DFT results

When tetragonal PdAu3(213) surface [I4/mmm, #139] is calculated with DFT (r2SCAN), the work function Φ is 5.1 eV. We ran r2SCAN+U on Li3CuO3 [P42/mnm] (no spin) and found that its heat of formation is -1.7 eV/atom. We ran G₀W₀@r2SCAN on triclinic SrWN3 [P1, #1] and found that its calculated Eg,dir − Eg (G0W0, no excitonic effects) is 0.22 eV. When orthorhombic MnPt3Cu4 [Immm, #71] is calculated with DFT (r2SCAN), the heat of formation is -0.3 eV/atom. We ran r2SCAN+rVV10 on L21 LuCu2In and found that its heat of formation is -0.4 eV/atom. We ran DFT (r2SCAN) on monoclinic Mg2Sn2AsP3 [C2, #5] and found that its total magnetic moment per atom is 0.0 μB/atom. When rhombohedral Ti6GeN [R-3m, #166] is calculated with DFT (r2SCAN), the cell volume per atom is 15 A^3/atom. We ran r2SCAN+U on monoclinic MnGaF5 [C2/c, #15] and found that its bulk modulus is 87 GPa. When cubic LaCuO3 is calculated with r2SCAN+U, the heat of formation is -2.2 eV/atom. When tetragonal BaSiP2 [I-42d, #122] is calculated with hybrid DFT (HSE06), the calculated minimum vertical gap between the valence and conduction bands is 1.52 eV, the ρ is 3.84 g/cm3 and the formation energy ΔEcp relative to the most competing phases is 43 meV per atom. We ran DFT (r2SCAN) on tetragonal MnCoAl2 [I4/mmm, #139] and found that its rigidity modulus is 84 GPa and its Young's modulus is 210 GPa. When tetragonal YAu2(112) surface [I4/mmm, #139] is calculated with DFT (r2SCAN), the work function Φ is 3.3 eV. We ran DFT (r2SCAN) on monoclinic Ti3CO [C2/c, #15] and found that its heat of formation is -1.6 eV/atom. We ran DFT (r2SCAN) on monoclinic LiH3As2O7 [C2/m, #12] and found that its heat of formation is -1.4 eV/atom. We ran DFT (r2SCAN) on orthorhombic BaTiOF4 [Pbcm, #57] and found that its heat of formation is -3.9 eV/atom. We ran r2SCAN+U linear response on LiNi3AlO5 [C2/m] (transition: Néel) and found that its T_N^MFA (linear response) is 320 K, its Weiss temperature from linear-response exchange parameters is -202 K, its spin-wave bandwidth (linear response) is 93 meV and its magnon velocity vm calculated by the linear-response method is 31.1 km/s. We ran r2SCAN+rVV10 on monoclinic CF4(20-1) surface [C2/c, #15] and found that its surface energy is 0.1 J/m^2. We ran hybrid DFT (HSE06) on monoclinic HfSnO4 [P2/c, #13] and found that its calculated minimum vertical gap between the valence and conduction bands is 5.25 eV and its calculated fundamental gap including spin–orbit effects is 5.21 eV. We ran hybrid DFT (HSE06) on monoclinic Na4P2S6 [C2/m, #12] and found that its calculated minimum vertical gap between the valence and conduction bands is 4.19 eV. We ran DFT (r2SCAN) on Na3TlF6 [P21/c] and found that its bulk modulus is 41 GPa. We ran r2SCAN+rVV10 on orthorhombic Ra2IrO5 [Pnma, #62] and found that its rigidity modulus is 49 GPa and its Young's modulus is 124 GPa. We ran DFT (PBEsol) on the (021) surface of Ni3Sb [Pmmn] (no spin) and found that its work function Φ is 4.8 eV. We ran DFT (r2SCAN) on the (001) surface of MnIr5 [C2/m] and found that its surface energy is 2.3 J/m^2. When CuV2O6 [P-1] is calculated with r2SCAN+U, the ρ is 3.92 g/cm3. We ran DFT (r2SCAN) on rhombohedral Ca2PF [R-3m, #166] and found that its ρ is 2.59 g/cm3, its formation energy ΔEcp relative to the most competing phases is 214 meV per atom and its E_coh per atom is 4.32 eV/atom. When orthorhombic UZr3Tc4(112) surface [Pmmm, #47] is calculated with DFT (r2SCAN), the surface energy is 2.0 J/m^2. When G-phase Ta6Fe16Si7 [Fm-3m] is calculated with DFT (r2SCAN), the bulk modulus is 193 GPa. We ran DFT (r2SCAN) on trigonal Ti9O2N4(11-26) surface [P-3c1, #165] and found that its surface energy is 2.3 J/m^2. When tetragonal Zn2OS [I-42d, #122] is calculated with hybrid DFT (HSE06), the calculated band-gap energy is 2.6 eV. Measurements on ZnO0.5S0.5 (alloy) find a band gap of 2.6 eV (films by pulsed laser deposition and ALD). We ran DFT (r2SCAN) on Ti3GaC [Cmcm] and found that its total magnetic moment per atom is 0.0 μB/atom. When triclinic SrCaCu(PO4)2 [P-1, #2] is calculated with r2SCAN+U, the cell volume per atom is 12 A^3/atom. When orthorhombic MnRhGe [Ima2, #46] is calculated with DFT (r2SCAN), the heat of formation is -0.5 eV/atom.